{"compound": "Si: the Si(001) surface with 2 Ge, 1 Si and 2 H added, structure 063aeb", "method": "PBEsol", "energy from the start [eV]": -1.96}
{"compound": "SiC: 4H-SiC with 2 C, 1 F and 1 N added, in charge state +1, structure 5242e1", "method": "PBEsol", "energy from the start [eV]": -1.21}
{"compound": "Ge: germanium with 2 O added and 1 Ge removed, in charge state −2, structure 118656", "method": "PBEsol", "energy from the start [eV]": -0.13}
{"compound": "HfO2: polar orthorhombic HfO2 with 1 Sr and 2 H added, and 1 Hf and 1 O removed, in charge state +1, structure d0305c", "method": "PBEsol", "energy from the start [eV]": -1.00}
{"compound": "SiO2: α-quartz with 2 B and 3 O added, in charge state −2, structure 416804", "method": "DFT-r2SCAN", "energy from the start [eV]": -2.49}
{"compound": "MoS2: monolayer MoS2 with 3 H added and 1 S removed, structure d2e68c", "method": "PBEsol", "energy from the start [eV]": -0.85}
{"compound": "MoSe2: monolayer MoSe2 with 1 C, 1 O and 1 H added, and 1 Se removed, structure 7bbc71", "method": "PBEsol", "energy from the start [eV]": 1.73}
{"compound": "Al2O3: α-Al2O3 with 1 C, 2 O and 2 H added, and 1 Al removed, in charge state −1, structure e5f225", "method": "PBEsol", "energy from the start [eV]": 0.17}
{"compound": "ZrO2: monoclinic ZrO2 with 1 N and 3 H added, and 2 O removed, in charge state +2, structure 6e9b02", "method": "PBEsol", "energy from the start [eV]": -4.31}
{"compound": "AlN: AlN with 1 C and 2 O added, and 2 N removed, in charge state −2, structure 2ec5ff", "method": "PBEsol", "energy from the start [eV]": -1.70}
{"compound": "MgO: MgO with 2 B, 1 C and 2 O added, and 2 Mg removed, structure b90fb1", "method": "DFT-r2SCAN", "energy from the start [eV]": -12.40}
{"compound": "WSe2: monolayer WSe2 with 2 Nb added, and 1 Se and 2 W removed, structure 0049d6", "method": "PBEsol", "energy from the start [eV]": -0.18}
{"compound": "TiN: the TiN(001) surface with 1 O, 1 Si, 2 Ti and 2 H added, and 1 N removed, structure f0c7b1", "method": "PBEsol", "energy from the start [eV]": -3.07}
{"compound": "GaN: GaN with 1 Mg and 1 Zn added, and 2 Ga and 1 N removed, structure 3d5b92", "method": "PBEsol", "energy from the start [eV]": -0.94}
{"compound": "InP: InP with 3 P removed, in charge state +1, structure 8e56aa", "method": "PBEsol", "energy from the start [eV]": 0.74}
{"compound": "GaAs: GaAs with 3 As removed, in charge state −1, structure 63fc71", "method": "PBEsol", "energy from the start [eV]": -0.08}
{"compound": "BN: monolayer hexagonal BN with 1 C and 1 O added, and 3 B removed, structure edb938", "method": "PBEsol", "energy from the start [eV]": -1.48}
{"compound": "Cu: the Cu(111) surface with 3 O and 3 H added, structure 380997", "method": "PBEsol", "energy from the start [eV]": -0.03}
{"compound": "In2O3: In2O3 with 2 Ga, 1 O and 1 Si added, and 3 In removed, in charge state −1, structure 58469d", "method": "PBEsol", "energy from the start [eV]": -0.09}
{"compound": "InAs: the InAs(110) surface with 1 O and 2 S added, structure 0f9a68", "method": "PBEsol", "energy from the start [eV]": 0.91}